{"compound": "orthorhombic AlW₃Zr₂", "space_group": "Amm2, #38", "method": "r2SCAN meta-GGA", "volume [Å³/atom]": 18.3}
{"compound": "tetragonal MgF₂ (100)/cubic BaSnO₃ (100) junction", "method": "r2SCAN+rVV10", "work of separation [J/m²]": 0.616, "shortest distance across [Å]": 2.06, "interface dipole [eV]": 1.36}
{"compound": "monoclinic AlNa₂Si₃ON₅", "space_group": "P2₁, #4", "method": "r2SCAN meta-GGA", "formation energy [eV/atom]": -1.52}
{"compound": "RuO₂ (110)/MoS₂ monolayer", "method": "r2SCAN+rVV10 with HSE06 band edges", "remark": "this method failed a lab check: a barrier's change between two contacts, against spectra", "electron barrier [eV]": 1.16, "hole barrier [eV]": 0.919}
{"compound": "cubic GaP (110) on a monoclinic Ga₂Se₃ (010) substrate", "method": "r2SCAN+rVV10 with HSE06 band edges", "valence offset (film less substrate) [eV]": 0.576, "conduction offset (film less substrate) [eV]": 0.733}
{"compound": "Fm-3m PbF2(111) on F-43m InP(111)B, fit 2", "method": "r2SCAN+rVV10", "work of separation [J/m²]": 0.497, "shortest distance across [Å]": 2.26, "interface dipole [eV]": -0.445}
{"compound": "SiC (100) (F4̄3m) on an orthorhombic GeAsSe (001) substrate", "method": "r2SCAN+rVV10 with HSE06 band edges", "valence offset (film less substrate) [eV]": -1.46, "conduction offset (film less substrate) [eV]": -1.52}
{"compound": "cubic PbTe (110) on a cubic CdTe (110) substrate, lattice match 2", "measured": "the interface of PbTe with CdTe: valence band offset = 0.135 eV (in size, (111) face, PbTe on CdTe(111)B, photoemission), conduction band offset = 1.145 eV (in size, (111) face, PbTe on CdTe(111)B, photoemission)", "method": "r2SCAN+rVV10 with HSE06 band edges", "valence offset (film less substrate) [eV]": 0.296, "conduction offset (film less substrate) [eV]": -0.610}
{"compound": "amorphous ZrO₂/Au₃Sr interface", "method": "r2SCAN meta-GGA", "remark": "a learned potential made the glass", "work function of the parted electrode [eV]": 2.65, "unrelaxed work of separation [J/m²]": 1.72}
{"compound": "I-42d CuInSe2(110) on F-43m CuI(110)", "method": "r2SCAN+rVV10 with HSE06 band edges", "valence offset (film less substrate) [eV]": 0.0536, "conduction offset (film less substrate) [eV]": -1.76}
{"compound": "orthorhombic SnZn₂GeN₄", "space_group": "Pmn2₁, #31", "method": "r2SCAN meta-GGA", "bulk modulus [GPa]": 169}
{"compound": "Pm-3m MgAg(110) on Fm-3m SrS(100)", "method": "r2SCAN+rVV10", "shortest distance across [Å]": 2.77, "interface dipole [eV]": 1.60}
{"compound": "PbTiO₃/CaHf₀.₂₅Sn₀.₇₅O₃ interface, pseudomorphic on GdScO₃(001)", "method": "a dielectric-dependent hybrid + SOC", "hole barrier from the first layer into the second [eV]": 1.83, "theoretical first layer's gap [eV]": 2.42, "theoretical second layer's gap [eV]": 5.70}
{"compound": "tetragonal AlPtSbO₆", "space_group": "P4₂nm, #102", "method": "r2SCAN meta-GGA", "net magnetic moment [μB/atom]": 0.00}
{"compound": "chalcopyrite AgAlTe₂ (101)/rhombohedral LiCoO₂ (0001) junction", "method": "r2SCAN+rVV10", "work of separation [J/m²]": 0.470, "shortest distance across [Å]": 2.43, "interface dipole [eV]": 1.62}
{"compound": "B1 KF (100) on a rhombohedral LiCoO₂ (101̄4) substrate", "method": "r2SCAN+rVV10 with HSE06 band edges", "valence offset (film less substrate) [eV]": -2.86, "conduction offset (film less substrate) [eV]": 1.29}
{"compound": "cubic BaSnO₃ (100)/t-HfO₂ (001) junction", "method": "r2SCAN+rVV10", "work of separation [J/m²]": 1.36, "shortest distance across [Å]": 2.02, "interface dipole [eV]": -1.27}
{"compound": "hexagonal Ru (0001)/cubic SrTe (100) junction", "method": "r2SCAN+rVV10", "remark": "this method failed a lab check: work of separation", "work of separation [J/m²]": 1.43}
{"compound": "D022 Al₃Nb", "system": "partner: Mg(0001), face: (1 1 0)", "method": "r2SCAN+rVV10", "work of adhesion to Mg(0001) by r2SCAN+rVV10 [J/m²]": 2.27, "wetting ratio with Mg(0001) by r2SCAN+rVV10": 1.60}
{"compound": "Pm-3m Ti3AlN(100) on P4mm BaTiO3(100)", "method": "r2SCAN+rVV10", "remark": "this method failed a lab check: work of separation", "work of separation [J/m²]": 3.75}
{"compound": "cubic CoRe₄V₃", "space_group": "Im3̄m, #229", "method": "r2SCAN meta-GGA", "bulk modulus [GPa]": 299}
{"compound": "Si (110)/PtGa₂ interface", "method": "r2SCAN with HSE06 band edges", "remark": "this method failed a lab check: a barrier's change between two nitrides or other such compounds on Si or Ge", "electron barrier [eV]": 0.659, "hole barrier [eV]": 0.460}
{"compound": "hexagonal BN (0001) on a rhombohedral MoS₂ (0001) substrate", "method": "r2SCAN+rVV10 with HSE06 band edges", "valence offset (film less substrate) [eV]": -0.557, "conduction offset (film less substrate) [eV]": 3.55}
{"compound": "P21/m ZrTe3(001) on Fd-3m Ge(100)", "method": "r2SCAN+rVV10", "shortest distance across [Å]": 2.69, "interface dipole [eV]": 0.191}